Calculated properties

ωB97X-D3(BJ) gives the gas-phase reaction Sn(CH3)2Cl2 + HCl → Sn(CH3)Cl3 + CH4 a Sn-C distance (reacting bond in the first reactant) of 2.11 Å, a Sn-C Mayer bond order (reacting bond in the first reactant) of 1.07, a Hirshfeld charge on the Sn in the first reactant of 0.55 e, a H-Cl distance (reacting bond in the second reactant) of 1.28 Å and a H-Cl Mayer bond order (reacting bond in the second reactant) of 0.99. ωB97X-D3(BJ) predicts that the transition structure for the gas-phase insertion reaction between Sn(CH3)4 and SiF2 to give Sn(SiF2CH3)(CH3)3 (singlet path) has a Sn-C distance (breaking bond) of 2.44 Å, a Sn-C Mayer bond order (breaking bond) of 0.45, a Sn-Si distance (forming bond) of 2.65 Å, a Sn-Si Mayer bond order (forming bond) of 0.63, a Si-C distance (forming bond) of 2.17 Å and a Si-C Mayer bond order (forming bond) of 0.66.